Simulation summary

Pt8Sb (#139) by SCAN+rVV10 → computed band gap 0.00 eV
CaCuGe2Pt (#119) by PBEsol (remark: without LO-TO splitting) → highest zone-center phonon frequency 243 cm-1
Al4Ba2CuGa3 (#115), neutral missing barium atom (v_Ba), 30-atom cell, from the pure elements by rev-vdW-DF2 (remark: doubtful: it includes the strain energy of another functional's geometry) → formation energy 3.34 eV
Ba2PtSi (#38) by r2SCAN+SOC (remark: doubtful) → mean Fermi velocity 2.985 10⁵ m/s
Au2CuMg3Y3 (#189) by PET-OMAD-S (machine-learned potential) → formation energy -0.54 eV/atom
Ti7VSi8 (Pmmm), Hf substituting for Ti (site 5 of 5), 7.14% Hf by r2SCAN → density of states within about 0.4 eV of the Fermi level 0.588 states/eV per atom
L12 AuCu3 (#221), substitutional cadmium on the copper site (Cd_Cu), 1 in 24 by HSE06 (remark: doubtful) → density of states within about 0.4 eV of the Fermi level 0.242 states/eV per atom
MnRu2As (Fm-3m), Au substituting for Ru, 1 in 16 by LDA (remark: doubtful: it includes the strain energy of another functional's geometry) → substitution energy 1.92 eV